DFT results

With LC-ωPBE-D3(BJ)/SMD//B3LYP-D4, we obtain for the aqueous cleavage of the Si-N bond of Si(CH3)2(NH2)-NHSiH3 (a cluster model of SiCN) by OH⁻ (3 further explicit waters, etchant at 1 mol/L, associative path) (remark: this method missed its lab check; ωB97M-V's Si-N barriers are far below those from measured etch rates) a ΔG‡(25 °C, largest rise from reactants or any earlier minimum) of 90.2 kJ/mol and a base-10 logarithm of the per-bond Eyring rate in s⁻¹ at 25 °C and an etchant concentration of 1 mol L⁻¹ of -3.0.
With r²SCAN+rVV10, we obtain for the reaction Cu* + 2 Cl* + pyridine(g) → Cu vacancy + CuCl2(py)(g) (py = pyridine) at a top Cu atom (originally bonded to 4 Cl) on CuCl2 surface with (001) orientation (1.67 nm² slab cell) (remark: not checked against measurements; a lower magnetic state may exist) an overall reaction energy per atom removed of 2.06 eV.
With ωB97M-V//ωB97X-D3(BJ), we obtain for dissociative ionization of gas-phase RhO(OH)2 by electron impact to give Rh(OH)2⁺ + O + 2e⁻ (remark: not checked against measurements; unsure, as CCSD(T) disagrees; a ground state's spin is unsure) a thermochemical onset at 0 K of 12.65 eV.
With r²SCAN ΔSCF on r²SCAN+rVV10 geometries, we obtain for an N atom (in C6H16HfN2; bonded to 2 C and Hf) of reacted Hf(NEtMe)4 (split into C6H16HfN2 (on O and Si) and 2 × C3H8N (on Si)) on dried amorphous SiO2, with strained, exposed Si and 1.4 free OH per nm² (coverage 0.69 per nm²) (remark: not checked against measurements; one small patch, and a learned potential made the glass; the surface is metastable, as it has a lower form; other products may be lower) a N 1s CLS (reference: N bound to 2 C and 1 Hf in gas-phase TEMAHf) of 0.47 eV, an initial-state N 1s binding energy shift with respect to N bound to 2 C and Hf in gaseous TEMAH of 0.96 eV and a ΔBE_final-state(N 1s) relative to N bonded to 2 C and Hf in TEMAHf(g) of -0.49 eV.
With HSE06 + Boltzmann transport with a constant relaxation time, we obtain for silver subfluoride (Ag2F) (P-3m1, no. 164) (r2SCAN-optimized geometry) (remark: the same calculation in r2SCAN missed its lab check on Hall coefficients for a constant mean free path; so anisotropic that a polycrystal's value can lie far from the mean) an ordinary R_H at 295 K (H ∥ a, low-field limit, negative if electron-like) of -5.31 ×10⁻¹⁰ m³/C, an ordinary Hall resistivity per unit field ρ_H/B at 295 K for weak B along c (negative for electron-like conduction) of -2.79 ×10⁻¹⁰ m³/C and an orientationally averaged weak-field ordinary Hall coefficient at 295 K of -4.47 ×10⁻¹⁰ m³/C.
Calculations on the removal of one surface atom as Ti(g) on initially bare TiN(111), ending in Ti, after replacing 1.1 N per nm² by 3 Cl each (0.93 nm² cell) with r²SCAN+rVV10 (remark: not checked against measurements; an upper bound; its electronic state is in doubt) yield a lowest removal energy found among the sites, with any ligands supplied by the surface of 6.10 eV.
Calculations on a Ga atom (neighbours O at 1.87, 1.91, 1.93, 2.06 and 2.11 Å; nearest metal Zn at 2.91 Å; 2.4 Å from the defect) at an O vacancy holding one H (charge 0; as H on metal; the missing O was bonded to 2 Ga and 2 Zn; nearest metals Zn at 1.9 Å, Zn at 2.0 Å, Ga at 2.4 Å, Ga at 2.4 Å and Zn at 3.1 Å) in amorphous Ga-Zn oxide (Ga:Zn = 1:1) with HSE06 on r²SCAN geometries (remark: a learned potential made the glass; this form is never the stable one in HSE06) yield an integrated s spin density within the atom's PAW sphere of 0.003 electrons, a p-electron spin moment of the atom within its PAW sphere of 0.005 electrons and a d-projected spin population within the atomic PAW sphere of 0.003 electrons.
Calculations on the tetragonal P42/nmc phase of HfO2 in which aluminum replaces 6.25% of the cations, filling consecutive cation planes normal to the polar phase's b axis one at a time, and 1.56% of the oxygen atoms are removed for charge balance (fully relaxed Hf30Al2O63 supercell) with HSE06 hybrid DFT (remark: not checked against measurements; the tetragonal cell is distorted, and is tetragonal only on average) yield a theoretical VBM–CBM gap (counting any defect levels) of 6.08 eV.
Calculations on the aqueous conversion of [Ru(C2H3O3)(H2O)4]²⁺ (octahedral, doublet, ligand bound by 1 alcohol OH and 1 carboxyl O, protonated at coordinated alcohol O) to [Ru(C2H4O3)(OH)(H2O)4]²⁺ (octahedral, doublet, ligand bound by 1 carboxyl O, protonated at alcohol O and carboxyl O) (balanced by liquid water; ligand, in any protonation state: glycolate) with r²SCAN-D4/SMD//B3LYP-D4 with no outer waters (remark: not checked against measurements) yield a standard Gibbs free energy change at 25 °C of 18.6 kJ/mol.
With HSE06 ΔSCF, we obtain for an O atom (bonded to 2 Si at 1.62 to 1.63 Å with an angle of 150°; 4.6 Å into the amorphous SiO2 from the interface at the Si face (0001) of 4H-SiC) in a stack of nitrided SiO2/4H-SiC (polar faces) (remark: atoms' shifts narrowly missed their lab check; one small model of the interface) an O 1s BE shift (reference: mean peak position inside the amorphous SiO2 film) of 0.17 eV.
With B2GP-PLYP-D3(BJ)//ωB97X-D3(BJ), we obtain for the gas-phase dissociative ionization e⁻ + Co(MeCp)(CO) → Co(CO) + MeCp⁺ + 2 e⁻ (remark: not checked against measurements; spin-contaminated; a ground state's spin is unsure) a thermochemical onset at 0 K of 11.87 eV.
With RPBE, we obtain for In at the coincidence-type interphase boundary between (111)-oriented Cu and (0001)-oriented, Ta-terminated trigonal Ta2N (interfacial solute density of one atom per 0.72 nm², 13:9 surface cells in coincidence at 13.9°, Ta2N side strained by -1.2% and -1.2%) (remark: the same calculation in r2SCAN missed its lab check; an idealized interface, with no sites tried inside the Ta2N; the conductor would break within itself first) a ΔW_sep per solute atom (Rice-Wang), solute on the Ta2N fracture surface, negative for embrittlement of -0.72 eV.
With transition-state theory on r²SCAN-D4//PBE0-D3(BJ), we obtain for the gas-phase reaction WHCl3 → WCl2 + HCl (remark: not checked against measurements; the products need a change of spin) a log10[k∞(200 °C)/s⁻¹] of -20.2, a log10[k∞(300 °C)/s⁻¹] of -14.1 and a log10[k∞(400 °C)/s⁻¹] of -9.9.
With PBE0-D3(BJ), we obtain for the gas-phase reaction GaFCl2 → GaCl2 + F (remark: not checked against measurements) a bond dissociation enthalpy (BDE) at 298 K of 487.6 kJ/mol and a ΔrS(298 K, 1 bar) of 138 J/(mol K).
Calculations on the gas-phase dissociative ionization e⁻ + CuCl(CNMe) → Cu(CNMe) + Cl⁺ + 2 e⁻ (CNMe: methyl isocyanide) with ωB97M-V//ωB97X-D3(BJ) (remark: not checked against measurements) yield a thermochemical onset at 0 K of 18.25 eV.
With ωB97M-V//ωB97X-D3(BJ), we obtain for gaseous Ta(SiH3)F3 (name: trifluoro(silyl)tantalum) (remark: not checked against measurements) an adiabatic ionization energy (AIE) of 7.26 eV.